- strontium palladium antimonide (SrPdSb) (P6$_3$/mmc): PET-OMAD-S (machine-learned potential) heat of formation -0.89 eV per atom
- Nb-Rh compound NbRh (P4/mmm): DFT (r2SCAN) heat of formation -0.45 eV per atom
- Cu4As (I4/m): DFT (r2SCAN) heat of formation 0.06 eV per atom
- Nb-Ru-Zn compound NbRuZn$_2$ (P4/mmm): PET-MAD-S 1.6 (machine-learned potential) heat of formation -0.13 eV per atom
- Pt-Cu-In compound Pt$_2$CuIn (Cmmm): DFT (r2SCAN) heat of formation -0.36 eV per atom
- BaGaGeF (P4/nmm): DFT (r2SCAN) heat of formation -1.85 eV per atom
- Hf-Cu-Zn compound HfCuZn (Immm): PET-OMAD-S (machine-learned potential) heat of formation -0.20 eV per atom
- alpha-LiMgP: DFT-PBEsol heat of formation -0.77 eV per atom